Calculated properties

| formula | symmetry | system | method | calculated band gap [eV] |
|---|---|---|---|---|
| rhombohedral Zn3Cd2S2Te3 | R3m, #160 | under biaxial strain of +2.4% in the (0001) plane | DFT-HSE06 | 1.10 |
| hexagonal Ca3BBiO3 | P6_3/mmc, #194 | - | RS-DDH | 2.90 |